First-principles data

B13N2 (No. 12) | DFT-r2SCAN | pressure dependence ∂νi/∂P of the highest-frequency vibration 3.7 cm-1/GPa | γi of the highest-frequency mode 0.71 | K 245 GPa [measured: B13N2 (rhombohedral, R-3m): bulk modulus = 200 GPa (300 K, pressure derivative fixed at 4, diamond anvil cell XRD)]